Computed values

With r2SCAN+rVV10, we obtain for SrCaZnBi2 (Cmc21) a first moment of the normalized strontium partial phonon density of states of 92 cm-1, a first moment of the normalized calcium partial phonon density of states of 168 cm-1, a first moment of the normalized zinc partial phonon density of states of 116 cm-1 and a first moment of the normalized bismuth partial phonon density of states of 76 cm-1.
With DFT-r2SCAN, we obtain for SrPdSn3 (I4mm, #107) a first moment of the normalized strontium partial phonon density of states of 81 cm-1, a first moment of the normalized palladium partial phonon density of states of 123 cm-1 and a first moment of the normalized tin partial phonon density of states of 106 cm-1.
Calculations on Al2Si2O5(OH)4 (P1) with r2SCAN+rVV10 yield a first moment of the normalized aluminum partial phonon density of states of 423 cm-1, a first moment of the normalized hydrogen partial phonon density of states of 1657 cm-1, a first moment of the normalized silicon partial phonon density of states of 607 cm-1 and a first moment of the normalized oxygen partial phonon density of states of 522 cm-1.
Calculations on HfVO4 (C2/m, #12) with r2SCAN+U yield a first moment of the normalized hafnium partial phonon density of states of 165 cm-1, a first moment of the normalized vanadium partial phonon density of states of 331 cm-1 and a first moment of the normalized oxygen partial phonon density of states of 445 cm-1.
With r2SCAN+rVV10, we obtain for Mg(NH3)2Cl2 (diamminemagnesium chloride) (Imma, #74) a first moment of the normalized magnesium partial phonon density of states of 255 cm-1, a first moment of the normalized nitrogen partial phonon density of states of 544 cm-1, a first moment of the normalized hydrogen partial phonon density of states of 1694 cm-1 and a first moment of the normalized chlorine partial phonon density of states of 153 cm-1.
With DFT-r2SCAN, we obtain for CaCuGe2O6 (P2_1/c, #14) a first moment of the normalized calcium partial phonon density of states of 196 cm-1, a first moment of the normalized copper partial phonon density of states of 205 cm-1, a first moment of the normalized germanium partial phonon density of states of 291 cm-1 and a first moment of the normalized oxygen partial phonon density of states of 466 cm-1.
With DFT-r2SCAN, we obtain for Na2Mg(SeO4)2·2H2O (P-1, #2) a first moment of the normalized sodium partial phonon density of states of 156 cm-1, a first moment of the normalized magnesium partial phonon density of states of 312 cm-1, a first moment of the normalized hydrogen partial phonon density of states of 1695 cm-1, a first moment of the normalized selenium partial phonon density of states of 337 cm-1 and a first moment of the normalized oxygen partial phonon density of states of 445 cm-1.
Calculations on PtSe2O5 (C2/c) with r2SCAN+rVV10 yield a first moment of the normalized platinum partial phonon density of states of 137 cm-1, a first moment of the normalized selenium partial phonon density of states of 256 cm-1 and a first moment of the normalized oxygen partial phonon density of states of 456 cm-1.
With DFT-r2SCAN, we obtain for orthorhombic perovskite cupric selenite a first moment of the normalized copper partial phonon density of states of 188 cm-1, a first moment of the normalized selenium partial phonon density of states of 258 cm-1 and a first moment of the normalized oxygen partial phonon density of states of 437 cm-1.
Calculations on MgNiPdO4 (Imma, #74) with r2SCAN+U yield a mean phonon frequency of 388 cm-1, a Debye characteristic temperature from the first moment of the phonon spectrum of 744 K, a widest gap in the phonon density of states of 0 cm-1, a ZPE of 72.2 meV/atom and a specific heat cv at 298 K of 0.509 J/g·K.
Calculations on Sb2S3 (C2/m) with r2SCAN+rVV10 yield a first moment of the normalized antimony partial phonon density of states of 107 cm-1 and a first moment of the normalized sulfur partial phonon density of states of 215 cm-1.
With DFT-r2SCAN, we obtain for RhSbO4 (P2_1/c, #14) a first moment of the normalized rhodium partial phonon density of states of 260 cm-1, a first moment of the normalized antimony partial phonon density of states of 239 cm-1 and a first moment of the normalized oxygen partial phonon density of states of 489 cm-1.
With r2SCAN+rVV10, we obtain for AgAl3As2Te2 (P-4m2, #115) a first moment of the normalized silver partial phonon density of states of 82 cm-1, a first moment of the normalized aluminum partial phonon density of states of 292 cm-1, a first moment of the normalized arsenic partial phonon density of states of 170 cm-1 and a first moment of the normalized tellurium partial phonon density of states of 111 cm-1.
Calculations on Ba3OTe2 (Pnma) with r2SCAN+rVV10 yield a first moment of the normalized barium partial phonon density of states of 88 cm-1, a first moment of the normalized oxygen partial phonon density of states of 275 cm-1 and a first moment of the normalized tellurium partial phonon density of states of 82 cm-1.
With DFT-r2SCAN, we obtain for B20 cobalt monogermanide (P2_13, #198) a first moment of the normalized cobalt partial phonon density of states of 198 cm-1 and a first moment of the normalized germanium partial phonon density of states of 190 cm-1.
Calculations on LaZn2PN4 (I-42m, #121) with DFT-r2SCAN yield a first moment of the normalized lanthanum partial phonon density of states of 137 cm-1, a first moment of the normalized zinc partial phonon density of states of 182 cm-1, a first moment of the normalized phosphorus partial phonon density of states of 544 cm-1 and a first moment of the normalized nitrogen partial phonon density of states of 546 cm-1.